Mg2SeTe (R3m), (11-20) surface, 10.9 Å film
functional: HSE12
calculated electronic band gap: 3.4 eV

PdNi₄, thin (100)-oriented layer, film thickness ~7 Å, {211}-oriented with respect to the parent cubic axes, Co in place of the outermost Ni
functional: N12
calculated electronic band gap: 0.0 eV

orthorhombic AgAl (001) (Pmmn, no. 59), 4.7-Å-thick slab
functional: r2SCAN
calculated electronic band gap: 0.0 eV

orthorhombic Co₆Mg₃Al₂Si (Immm, no. 71)
functional: PBEsol
calculated electronic band gap: 0.0 eV